First-principles data

The (100) surface of In3N2P (Imm2) (5.6 Å film) was studied in r²SCAN, where its average nearest-neighbour interatomic distance equals 2.173 Å, its geometric slab thickness excluding atomic radii equals 4.631 Å and its shortest interatomic distance d_min equals 2.066 Å.
Within GGA-PBEsol, GeHfTe(1 0 0) surface (P4/nmm) (slab thickness = 3.8 Å) is found to have an average nearest-neighbour interatomic distance of 2.714 Å, a geometric slab thickness excluding atomic radii of 3.535 Å and a shortest interatomic distance d_min of 2.485 Å.
The (101) surface of U2SbN2 (I4/mmm) (3.6 Å film) was studied in GGA-PBEsol, where its average nearest-neighbour interatomic distance equals 2.314 Å, its geometric slab thickness excluding atomic radii equals 1.932 Å and its shortest interatomic distance d_min equals 2.144 Å.
A nanosheet of Br6Cu2Sn (R-3) (N = 2 layers) was studied in HSE06+D3, where its average nearest-neighbour interatomic distance equals 2.410 Å, its separation of the outermost nuclei along the surface normal equals 9.634 Å and its average spacing between neighboring layers equals 6.515 Å.
A sheet of Sc2CF2 (R-3m) (1 layer) was studied in HSE06+D3, where its average nearest-neighbour interatomic distance equals 2.213 Å, its separation of the outermost nuclei along the surface normal equals 4.790 Å and its lattice parameter along the a axis equals 3.262 Å.
Within r²SCAN, LaP5Y4(0 0 1) surface (Immm) (slab thickness = 10.0 Å) is found to have an average nearest-neighbour interatomic distance of 2.784 Å, a geometric slab thickness excluding atomic radii of 8.217 Å and a shortest interatomic distance d_min of 2.699 Å.
AuBi4Pd(0 1 0) surface (P21/c) (slab thickness = 6.8 Å) was studied in r²SCAN, where its average nearest-neighbour interatomic distance equals 2.723 Å, its geometric slab thickness excluding atomic radii equals 4.913 Å and its shortest interatomic distance d_min equals 2.698 Å.
Within r²SCAN, Al3Ni5(1 0 0) surface (Pbam) (slab thickness = 4.9 Å) is found to have an average nearest-neighbour interatomic distance of 2.369 Å, a geometric slab thickness excluding atomic radii of 4.082 Å and a shortest interatomic distance d_min of 2.340 Å.
Within GGA-PBEsol, a thin (0001)-oriented layer of Mg4PdZn2 (~7 Å thick, indexed on the ordered crystal's axes, outermost Mg replaced by Cd) is found to have an average nearest-neighbour interatomic distance of 2.740 Å, a separation of the outermost nuclei along the surface normal of 5.457 Å and a nearest-neighbour separation between a substitutional atom and the host film of 2.727 Å.
The (101) surface of Fe2IrAl3 (P4/mmm) (11.0 Å film) was studied in GGA-PBEsol, where its average nearest-neighbour interatomic distance equals 2.453 Å, its geometric slab thickness excluding atomic radii equals 10.06 Å and its shortest interatomic distance d_min equals 2.391 Å.
Within r²SCAN, GeRu4Si3(1 1 0) surface (P4/mmm) (slab thickness = 6.2 Å) is found to have an average nearest-neighbour interatomic distance of 2.474 Å, a geometric slab thickness excluding atomic radii of 4.791 Å and a shortest interatomic distance d_min of 2.444 Å.
Within GGA-PBEsol, the (11-20) surface of TaNb2VN4 (P3m1) (5.8 Å film) is found to have an average nearest-neighbour interatomic distance of 2.043 Å, a geometric slab thickness excluding atomic radii of 4.246 Å and a shortest interatomic distance d_min of 1.904 Å.
Within HSE, monoclinic GeO2(0 0 1) surface (slab thickness = 7.0 Å) is found to have an average nearest-neighbour interatomic distance of 1.780 Å, a geometric slab thickness excluding atomic radii of 6.852 Å and a shortest interatomic distance d_min of 1.748 Å.
A thin (100)-oriented layer of Hf5In2 (~13 Å thick ({211} of the parent cubic lattice), outermost Hf replaced by Zr) was studied in GGA-PBEsol, where its average nearest-neighbour interatomic distance equals 3.000 Å, its separation of the outermost nuclei along the surface normal equals 11.34 Å and its nearest-neighbour separation between a substitutional atom and the host film equals 2.934 Å.
Within r²SCAN, the (001) surface of β-PtO2 (Pnnm) (6.3 Å film) is found to have an average nearest-neighbour interatomic distance of 1.951 Å, a geometric slab thickness excluding atomic radii of 4.854 Å and a shortest interatomic distance d_min of 1.939 Å.
The (11-20) surface of Co3Cu4 (R3m) (5.0 Å film) was studied in r²SCAN, where its average nearest-neighbour interatomic distance equals 2.392 Å, its geometric slab thickness excluding atomic radii equals 3.649 Å and its shortest interatomic distance d_min equals 2.326 Å.